Calculations on an anatase cell of 16 TiO2 units with lutetium replacing 1 of the titanium atoms and 1 H in the interstices (lowest arrangement found, stress-free, space group Pm, the ideal anatase cell's axes a ≤ b) with LDA (remark: the same calculation in PBEsol on the r2SCAN+rVV10 structure missed its lab check) yield an ε_∞,aa of 6.63, a b-axis optical permittivity of 6.43 and an electronic (ion-clamped) permittivity along c of 5.98.
Calculations on a complex of oxygen-site nitrogen and hydrogen in an interstitial position in ZnO (net spin 1 μB at charge +1 and 0 μB at charge 0, in a metastable form at charge 0) with HSE06 yield a (0/+) thermodynamic transition level above the valence band edge of 0.46 eV and a (0/+) thermodynamic transition level below the conduction band edge of 2.09 eV.
Calculations on a C dangling bond (backed by three Si, a C adatom over a second-layer C) with added SH near the interface of SiO2 on the polar faces of 4H-SiC (0.4 Å into the amorphous SiO2 from interface 1, the Si face, (0001), of 4H-SiC against SiO2) with HSE06 (remark: one site in one model; the passivant also bonds to other atoms; the defect moves or rebonds away from this site) yield a net spin moment, q = +2 of 0.00 μB.
With r²SCAN, we obtain for an O atom (bonded to 1 Ga and 2 Zn; 1.78 Å from the defect) at interstitial H (charge -1; as a hydroxyl; nearest metals Zn at 2.5 Å, Zn at 2.5 Å, Zn at 2.8 Å, Zn at 2.9 Å and Ga at 3.0 Å) in a-GaZnO (Ga:Zn = 1:5) (remark: not checked against measurements; a learned potential made the glass; metals trap two of the electrons, and in HSE06 such forms are almost never as stable as charge +1; includes a lasting rearrangement of the glass; without the cell's charged background, about 0.2 eV higher per unit of positive charge; with the core hole its sign may differ) an initial-state oxygen 1s core-electron binding energy minus its mean value in the film without defects of 0.29 eV and a change in the atom's initial-state O 1s binding energy on introducing the defect of 0.49 eV.
With HSE06, we obtain for a missing As atom near the Al2O3/In0.5Ga0.5As(001) interface, As-terminated on the In0.5Ga0.5As side (1.1 Å into the In0.5Ga0.5As from interface 1, the upper As-terminated (001) face of In0.5Ga0.5As against Al2O3) (remark: one site in one model; this method missed its lab check) an energy of the +3/+1 transition level relative to the valence-band edge of In0.5Ga0.5As of 0.17 eV.
Calculations on a complex of hafnium-site tin and nitrogen in an interstitial position in monoclinic HfO2 [No. 14] (charge +1) with r²SCAN (remark: such values missed their lab check) yield an initial-state O 1s core-level binding energy shift relative to the pristine crystal for an atom 3.0 Å from the defect center (higher value of 2 inequivalent site types at that distance) of 0.09 eV, an O 1s initial-state CLS (binding-energy scale, perfect-crystal reference) of one atom at a distance of 3.1 Å from the defect centre of 0.43 eV, an O 1s initial-state CLS (binding-energy scale, perfect-crystal reference) of one atom at a distance of 3.2 Å from the defect centre of 0.21 eV, an O 1s initial-state CLS (binding-energy scale, perfect-crystal reference) of one atom at a distance of 3.4 Å from the defect centre of 0.07 eV and an O 1s initial-state CLS (binding-energy scale, perfect-crystal reference) of one atom at a distance of 3.5 Å from the defect centre of 0.48 eV.
With r²SCAN, we obtain for Mn on the Mo site at the tetragonal MoSi2(110)/Si-terminated 3C-SiC(111) coincidence interface (substituting on the most compressed Mo site, one solute atom per 0.71 nm², matched at 4:9 surface cells, rotated by 0.1°, SiC strained by -2% and -2.3%) (remark: not checked against measurements; an idealized interface, with no sites tried inside the SiC) a ΔE_seg from a substitutional site in bulk MoSi2 (negative = attractive) of -0.42 eV.
Calculations on gaseous HfOBr2 (name: dibromooxohafnium) with binary-encounter-Bethe (BEB) theory on G0W0 levels//ωB97X-D3(BJ) (remark: not checked against measurements) yield a maximum total electron-impact ionization cross section of 14.1 Å² and an electron energy at which the ionization cross section peaks of 68 eV.
With r²SCAN, we obtain for diffusion of the pair of substitutional As and a vacancy on Si sites along the (011) twin boundary in MnP-type NiSi (remark: not checked against measurements) a [100] migration barrier of 1.44 eV, a [01-1] migration barrier of 1.44 eV, a lowest-direction migration energy relative to bulk of -0.05 eV and a migration barrier in the easiest direction minus the bulk's, plus the segregation energy of -0.30 eV.
With r²SCAN, we obtain for vacancy-mediated migration of aluminum in cubic Ag [No. 225] (on Ag's site, paired with a vacancy of Ag) (remark: not checked against measurements) a barrier to long-range 3D migration of 0.51 eV, a highest saddle-point energy for solute jumps, relative to the most stable solute–vacancy pair of 0.51 eV and a solute–vacancy binding energy (positive = attractive) of 0.04 eV.
Calculations on a gallium vacancy near the interface of Al2SiO5 with the (0001) surface of GaN (3.5 Å into the GaN from interface 1, the Ga face, (0001), of GaN against Al2SiO5, at a site bonded to 4 N) with HSE06 (remark: one site in one model; a metastable level; includes a wider rearrangement of the stack; this method missed its lab check) yield an energy of the +1/0 transition level relative to the valence-band edge of GaN of 2.31 eV, a depth of the (+1/0) level below the GaN conduction band minimum of 0.90 eV, a (+1/0) charge transition level above the VBM of amorphous Al2SiO5 of 3.10 eV and an E_C − E_t (+1/0, a-Al2SiO5) of 2.62 eV.
Calculations on vacancy-mediated migration of potassium in cubic Ni3Si [No. 221] (on Ni's site, paired with a vacancy of Ni, rich limits set by the pure elements or spontaneous vacancies, ignoring other compounds) with RPBE on r2SCAN geometries (remark: the same calculation in r2SCAN missed its lab check; diffusion in real samples may be far faster) yield a Q with thermal equilibrium vacancies (Ni-rich limit) of 1.87 eV and a Q with thermal equilibrium vacancies (Si-rich limit) of 1.30 eV.
With PBEsol ΔSCF on r2SCAN+rVV10 geometries, we obtain for an O atom (in C3H6O; bonded to C, and to Ti of the surface; accepting an H bond from O) of reacted acetone (turned into C3H7O2 (with OH from the slab, on Ti)) on hydroxylated (001) surface of anatase TiO2 with 4.7 terminal OH groups per nm² (coverage 0.78 per nm²) (remark: not checked against measurements; the real surface's full reconstruction is left out; other products may be lower) a core-level O 1s binding-energy shift (relative to O bonded to C in gaseous acetone) of -1.03 eV.
Calculations on an O vacancy (charge +2) in amorphous 4:2:3 indium-gallium-zinc oxide with r²SCAN (remark: not checked against measurements; a learned potential made the glass; without the cell's charged background, about 0.2 eV higher per unit of positive charge; with the core hole its sign may differ; some sites aren't minima in HSE06; some sites include a lasting rearrangement of the glass) yield an initial-state O 1s core-electron binding energy shift (ΔCEBE) from the same atoms in the defect-free host, averaged over O within 4 Å of the defect, mean of 24 sites sampled of 0.18 eV, an initial-state O 1s ⟨E_B(with defect) − E_B(without defect)⟩ over the same O atoms within 4 Å of the defect (minimum of 24 sites) of -0.04 eV and an initial-state O 1s core-electron binding energy shift (ΔCEBE) from the same atoms in the defect-free host, averaged over O within 4 Å of the defect, maximum of 24 sites sampled of 0.37 eV.
Calculations on N,F-codoped monoclinic Hf0.5Zr0.5O2 (P21/c) with N on 3.12% and F on 3.12% of anion sites (stress-free, one quasi-random Hf16Zr16O60N2F2 cell) with r2SCAN+rVV10 yield a β of 99.4 deg and a crystal volume per cation-sublattice site of 34.84 Å^3.
Calculations on C on B's site next to a vacancy of N in h-BN [P63/mmc] (at the measured lattice, charge -2) with r²SCAN yield a Bader effective charge of an individual N atom at a distance of 3.3 Å from the defect center of -2.23 e, a Bader effective charge of an individual N atom at a distance of 3.4 Å from the defect center of -2.23 e, a Bader effective charge of an individual N atom at a distance of 3.5 Å from the defect center of -2.20 e, a Bader effective charge of an individual N atom at a distance of 3.6 Å from the defect center of -2.20 e and a Bader effective charge of an individual N atom at a distance of 3.7 Å from the defect center of -2.24 e.